Computed values

compound; space group; case; theory; result
ScAuSn; -; (10-10)-oriented slab, approximately 8 Å thick, indexed in the ordered unit cell, with Ag on the outermost Au sites; DFT (LDA); density of electronic states g(E) within roughly 0.2 eV on either side of the Fermi level 0.700 states/eV per atom
rhombohedral MgYPt4Al2; R-3m, rhombohedral; (11-20) surface plane, 10.7 Å thick layer; BEEF-vdW; density of electronic states g(E) within roughly 0.2 eV on either side of the Fermi level 0.437 states/eV per atom
BaMoF6; -; (11-20)-oriented slab, approximately 11 Å thick, indexed in the ordered unit cell, with H on the outermost F sites; DFT-r2SCAN; conduction band minimum below the vacuum level 5.20 eV
orthorhombic Mg2SiO4; Fddd, orthorhombic; (010) surface plane, 11.6 Å thick layer; rigid-ion Morse (force field); surface energy γ 1.03 J m-2